When an O-vacancy complex with 2 N in place of 2 neighboring O, near the interface between amorphous HfO2 and the amorphous SiO2 beneath it (0.3 Å into the a-HfO2 from interface 1) is calculated with DFT-r2SCAN (remark: one site in one model; shallow levels aren't counted; involves a charge at which two N have bonded as N2 or its anion; the defect moves or rebonds away from this site; includes a wider rearrangement of the stack), the stable charge with the Fermi level at the VBM of amorphous HfO2 is 6 e and the stable charge with the Fermi level at the CBM of amorphous HfO2 is -2 e.
We ran DFT-r2SCAN on near-interface oxygen vacancy in a-HfO2/a-Al2O3 (site in the amorphous HfO2 film, 5.5 Å off interface 1, CN = 3 (Hf)) (remark: one site in one model; shallow levels aren't counted; a lower structure may be missing) and found that its stable charge with the Fermi level at the VBM of amorphous HfO2 is 2 e and its stable charge with the Fermi level at the CBM of amorphous HfO2 is 0.00 e.